Computed values

compound & symmetry & system & functional & remark & result \\
\hline
Mn$_3$C$_2$ & R$\bar{3}$c & - & DFT-r2SCAN & doubtful: two programs disagree under PBEsol & E$_{form}$ -0.06 eV atom⁻¹ \\
MgNiAu$_6$ & P4/mmm & neutral Mg-on-Au antisite defect (Mg$_{Au}$) (site 1 of 2), supercell size: 32 atoms, reference: pure elements & GAM & doubtful: it includes the strain energy of another functional's geometry & formation energy E$_f$ -0.64 eV \\
MoInO$_4$ & Cmmm & (010) slab, film thickness 13.6 Å & vdW-DF-C09 & doubtful: it includes the strain energy of another functional's geometry & surface energy σ 0.84 J m-2 \\
Zn7S2Te5 & R3m & neutral Te-on-Zn antisite (site 7 of 7), 42-atom cell, from the pure elements & DFT-PBEsol & doubtful: it relaxed to a cell whose proportions differ from the given one's by over 8% & formation energy E$_f$ 1.94 eV \\